Computed values

Mn3Co3Ga2 (space group Pmmm) / r2SCAN / elongation ratio of the Wulff shape 1.02 / equilibrium morphology flatness 1.05 / average surface energy of the equilibrium crystal shape 1.756 J m-2 / 5 nm particle formation energy -0.028 eV per atom / particle sphericity from the Wulff construction 0.93
rhombohedral silver thallium phosphide Ag<sub>3</sub>Tl<sub>3</sub>P<sub>2</sub> (space group R-3m) / r²SCAN+rVV10 (remark: with most of the surface rearranged) / elongation ratio of the Wulff shape 1 / equilibrium morphology flatness 1.43 / fraction of the Wulff shape covered by the predominant {hkl} family 41 % / average surface energy of the equilibrium crystal shape 0.53 J m-2 / 5 nm particle formation energy 0.187 eV per atom / particle sphericity from the Wulff construction 0.92
tetragonal ZnBeGe<sub>2</sub>N<sub>4</sub> (space group I-4) / r2SCAN / elongation ratio of the Wulff shape 1.05 / equilibrium morphology flatness 1 / fraction of the Wulff shape covered by the predominant {hkl} family 62 % / average surface energy of the equilibrium crystal shape 2.14 J m-2 / 5 nm particle formation energy -0.333 eV per atom / particle sphericity from the Wulff construction 0.916
tetragonal intermetallic MnCo<sub>5</sub>Ga<sub>4</sub> (space group P4/mmm) / r2SCAN / elongation ratio of the Wulff shape 1.01 / equilibrium morphology flatness 1 / average surface energy of the equilibrium crystal shape 1.79 J m-2 / 5 nm particle formation energy -0.023 eV per atom
monoclinic Eu<sub>3</sub>(BO<sub>3</sub>)<sub>2</sub> (space group C2/c) / r2SCAN / elongation ratio of the Wulff shape 1.03 / equilibrium morphology flatness 1.52 / fraction of the Wulff shape covered by the predominant {hkl} family 21 % / average surface energy of the equilibrium crystal shape 0.76 J m-2 / 5 nm particle formation energy -2.963 eV per atom / particle sphericity from the Wulff construction 0.923
tetragonal lanthanum magnesium antimonide La<sub>2</sub>MgSb<sub>4</sub> (space group P-4m2) / r²SCAN+rVV10 (remark: with most of the surface rearranged) / elongation ratio of the Wulff shape 1.11 / equilibrium morphology flatness 1 / fraction of the Wulff shape covered by the predominant {hkl} family 23 % / average surface energy of the equilibrium crystal shape 0.86 J m-2 / 5 nm particle formation energy -0.786 eV per atom / particle sphericity from the Wulff construction 0.97
hexagonal terbium indium antimonide Tb<sub>10</sub>In<sub>3</sub>Sb<sub>3</sub> (space group P-62m) / r²SCAN+rVV10 / elongation ratio of the Wulff shape 1 / equilibrium morphology flatness 1.16 / fraction of the Wulff shape covered by the predominant {hkl} family 28 % / average surface energy of the equilibrium crystal shape 1.24 J m-2 / 5 nm particle formation energy -0.582 eV per atom / particle sphericity from the Wulff construction 0.97
orthorhombic potassium terbium copper sulfide KTb<sub>2</sub>CuS<sub>4</sub> (space group Cmcm) / r²SCAN+rVV10 / elongation ratio of the Wulff shape 1.06 / equilibrium morphology flatness 1.009 / fraction of the Wulff shape covered by the predominant {hkl} family 57 % / average surface energy of the equilibrium crystal shape 0.69 J m-2 / 5 nm particle formation energy -1.813 eV per atom / particle sphericity from the Wulff construction 0.86
hexagonal lanthanum iridium germanide LaIr<sub>3</sub>Ge<sub>2</sub> (space group P6/mmm) / r²SCAN+rVV10 / elongation ratio of the Wulff shape 1 / equilibrium morphology flatness 1.06 / fraction of the Wulff shape covered by the predominant {hkl} family 44 % / average surface energy of the equilibrium crystal shape 1.716 J m-2 / 5 nm particle formation energy -0.482 eV per atom / particle sphericity from the Wulff construction 0.95
hexagonal yttrium gallium silicide Y<sub>10</sub>Ga<sub>3</sub>Si<sub>3</sub> (space group P-62m) / r²SCAN+rVV10 / elongation ratio of the Wulff shape 1 / equilibrium morphology flatness 1.13 / fraction of the Wulff shape covered by the predominant {hkl} family 34 % / average surface energy of the equilibrium crystal shape 1.369 J m-2 / 5 nm particle formation energy -0.433 eV per atom / particle sphericity from the Wulff construction 0.98
monoclinic barium manganese oxide Ba<sub>2</sub>MnO<sub>3</sub> (space group C2/c) / r2SCAN / elongation ratio of the Wulff shape 1.16 / equilibrium morphology flatness 1.02 / fraction of the Wulff shape covered by the predominant {hkl} family 21 % / average surface energy of the equilibrium crystal shape 0.72 J m-2 / 5 nm particle formation energy -2.455 eV per atom / particle sphericity from the Wulff construction 0.92
TaCuGe2 (space group P4/nmm) / r²SCAN+rVV10 / elongation ratio of the Wulff shape 1.04 / equilibrium morphology flatness 1 / fraction of the Wulff shape covered by the predominant {hkl} family 32 % / average surface energy of the equilibrium crystal shape 1.794 J m-2 / 5 nm particle formation energy 0.024 eV per atom / particle sphericity from the Wulff construction 0.96